We ran rev-vdW-DF2 on the band of the antisymmetric C-H stretch of CH2 bonded to C and N (one mode per cell) at the reacting site after the step O-H* + (O)2Hf(NEtMe)2* → (O)3Hf(NEtMe)* + HNEtMe (earlier: Hf(NEtMe)4 binds at O-H and loses NEtMe as HNEtMe, then the grafted group loses NEtMe as HNEtMe to another O-H) on a-SiO2 (4.1 OH/nm²) (1.5 nm² supercell) (remark: such values missed their lab check in r2SCAN+rVV10; one small patch, and a learned potential made the glass; the product may have lower forms) and found that its harmonic wavenumber is 2947 cm^-1.